Simulation summary

BEEF-vdW on rev-vdW-DF2 geometries run on bare m-HfO2(001) surface, ordered monolayer of the phosphonic acid C10H6F17O3P (R-PO(OH)2 → RPO3H* + H*, R = 1H,1H,2H,2H-perfluorodecyl, H* on a surface anion), 1.9 molecules/nm², 1 per cell (remark: not checked against measurements; protons moved, so the layer isn't quite the equation's product; includes a rearrangement of the surface; the reference surface relaxed to a lower form) finished: ΔE_rxn per molecule (vs uncoated surface + gas, negative if favourable) = -4.12 eV
BEEF-vdW on rev-vdW-DF2 geometries run on clean Cu(111), ordered monolayer of the phosphonic acid C6H6F9O3P (R-PO(OH)2 → RPO3H* + ½ H2, R = 1H,1H,2H,2H-perfluorohexyl), 2.6 molecules/nm², 1 per cell (remark: not checked against measurements) finished: ΔE_rxn per molecule (vs uncoated surface + gas, negative if favourable) = -1.06 eV, work function of the unfunctionalized surface = 4.99 eV
BEEF-vdW on rev-vdW-DF2 geometries run on bare Mo(110), ordered monolayer of the phosphonic acid C11H25O4P (R-PO(OH)2 → RPO3H* + ½ H2, R = 11-hydroxyundecyl), 3.58 molecules per nm², 1 per cell (remark: not checked against measurements) finished: ΔE_rxn per molecule (vs uncoated surface + gas, negative if favourable) = -2.90 eV, work function of the unfunctionalized surface = 4.79 eV
r²SCAN+rVV10 on rev-vdW-DF2 geometries run on clean Ru(0001), ordered monolayer of the sulfonic acid C4H10O3S (R-SO3H → RSO3* + ½ H2, R = butyl), 3.17 molecules/nm², 1 per cell (remark: not checked against measurements) finished: ΔE_rxn per molecule (vs uncoated surface + gas, negative if favourable) = -2.38 eV, work function of the unfunctionalized surface = 5.17 eV
rev-vdW-DF2 run on bare α-Al2O3(0001), ordered monolayer of the sulfonic acid C18H38O3S (R-SO3H → RSO3* + H*, R = octadecyl, H* on a surface anion), 5.11 molecules per nm², 1 per cell (remark: not checked against measurements) finished: ΔE_rxn per molecule (vs uncoated surface + gas, negative if favourable) = -3.73 eV, area-normalized reaction energy with respect to the uncoated substrate and the vapor (negative values favorable) = -19.1 eV/nm²
rev-vdW-DF2 run on bare monoclinic WO3(001), ordered monolayer of the sulfonic acid C12H26O3S (R-SO3H → RSO3* + H*, R = dodecyl, H* on a surface anion), 3.69 molecules per nm², 2 per cell (remark: not checked against measurements; protons moved, so the layer isn't quite the equation's product) finished: ΔE_rxn per molecule (vs uncoated surface + gas, negative if favourable) = -2.22 eV, area-normalized reaction energy with respect to the uncoated substrate and the vapor (negative values favorable) = -8.2 eV/nm²
BEEF-vdW on rev-vdW-DF2 geometries run on clean W(110), ordered monolayer of the phosphonic acid C11H25O3P (R-PO(OH)2 → RPO3H* + ½ H2, R = undecyl), 3.54 molecules/nm², 1 per cell (remark: not checked against measurements) finished: ΔE_rxn per molecule (vs uncoated surface + gas, negative if favourable) = -2.97 eV, work function of the unfunctionalized surface = 5.05 eV
r²SCAN+rVV10 on rev-vdW-DF2 geometries run on clean Cu2O(111) surface, ordered monolayer of the phosphonic acid C6H6F9O3P (R-PO(OH)2 → RPO3H* + H*, R = 1H,1H,2H,2H-perfluorohexyl, H* on a surface anion), 1.61 molecules/nm², 1 per cell (remark: not checked against measurements; a non-stoichiometric surface may be more stable; protons moved, so the layer isn't quite the equation's product; includes a rearrangement of the surface) finished: ΔE_rxn per molecule (vs uncoated surface + gas, negative if favourable) = -2.91 eV
optB88-vdW on rev-vdW-DF2 geometries run on OH/NH-terminated β-Si3N4(0001) (6.0 and 6.0 nm⁻², respectively), ordered monolayer of the silanetriol C12H12O3Si (O-H* + R-Si(OH)3 → O-Si(OH)2R* + H2O, R = biphenyl-4-yl), 2 molecules/nm², 1 per cell (remark: not checked against measurements; the silanes aren't cross-linked) finished: ΔE_rxn per molecule (vs uncoated surface + gas, negative if favourable) = -1.62 eV
BEEF-vdW on rev-vdW-DF2 geometries run on clean Co(0001), ordered monolayer of the thiol C8H18S (R-SH → RS* + ½ H2, R = octyl), 4.76 molecules/nm², 1 per cell (remark: not checked against measurements) finished: ΔE_rxn per molecule (vs uncoated surface + gas, negative if favourable) = -1.65 eV, work function of the unfunctionalized surface = 5.14 eV
rev-vdW-DF2 run on clean TiN(100) surface, ordered monolayer of the phosphonic acid C10H6F17O3P (R-PO(OH)2 → RPO3* + H2, R = 1H,1H,2H,2H-perfluorodecyl), 2.8 molecules/nm², 1 per cell (remark: not checked against measurements) finished: ΔE_rxn per molecule (vs uncoated surface + gas, negative if favourable) = -3.75 eV, area-normalized reaction energy with respect to the uncoated substrate and the vapor (negative values favorable) = -10.5 eV/nm², work function of the unfunctionalized surface = 3.20 eV